aminated m-HfO2(001) (3.8 μ-NH2 nm⁻², 3.8 μ-OH nm⁻²), surface Hf atom (bonded to 5 O and N, and to N of the adsorbate; 1.2 Å below the adsorbate-free surface's top heavy atom) beside intact adsorbed aniline, areal coverage of 0.95 per square nanometer; r2SCAN ΔSCF on r2SCAN+rVV10 geometries (remark: its lab check passed, but had no case like this; the surface is metastable, as it has a lower form; less sure for a transition metal in a compound); hafnium 4f7/2 core-electron binding energy shift (ΔCEBE) from the same level in the substrate -0.23 eV; initial-state term of ΔEB(Hf 4f7/2) relative to the substrate line -0.30 eV; screening component of the substrate-referenced hafnium 4f7/2 binding-energy shift 0.07 eV